Simulation summary

Crystal  Symmetry  Theory  Remark  Result
K2CdSnO4  C2  a photodiode's simulation (drift-diffusion, with HSE06's gap and AMSET on r²SCAN's bands)  for evenly absorbed light, since the calculation absorbs none  J_sat 263.6 A/cm²
Zn2Sn3O8  P4332  G0W0 from r²SCAN, with spin-orbit coupling where it matters, at 300 K  -  hole DOS effective mass (G0W0) 12.79 m0
YRuO4  P21/c  DFT-r2SCAN  -  net magnetic moment μ 0.00 μB/atom
Ag2Ga2Te3Se  C2  HSEsol  -  calculated direct band gap 1.21 eV; calculated band gap with SOC 1.03 eV; D_calc 6.01 g/cc; formation energy with respect to competing phases 9 meV/atom